{"formula": "HgNaSe", "sg": "C2/m", "xc": "DFT (LDA)", "remark": "doubtful: it includes the strain energy of another functional's geometry", "E_f [eV/atom]": -0.51}
{"formula": "CsSb2TlZn2(11-20) surface", "sg": "P-3m1", "case": "6.8-Å-thick slab", "xc": "hybrid DFT (HSE06)", "E_vac − E_VBM [eV]": 3.77}
{"formula": "pyrite-type N2Si", "case": "silicon-site ruthenium (RuSi), 6.25% Ru substitution", "xc": "TASK", "net spin magnetic moment per cell [Bohr magnetons]": 2.009, "maximum site-projected spin moment [Bohr magnetons]": 1.489}
{"formula": "AsGa2In8P3Sb6", "sg": "Pm", "xc": "DFT (PBEsol)", "E_f [eV/atom]": -0.09}